Calculated properties

[RPBE] Al_Si substitutional defect at the Σ5 (310)[001] symmetric tilt GB in CoSi2 (fluorite), one solute atom per 0.89 nm² (remark: not checked against measurements): lowest segregation energy, referenced to a substitutional site in bulk CoSi2 (negative values favour segregation) = -0.51 eV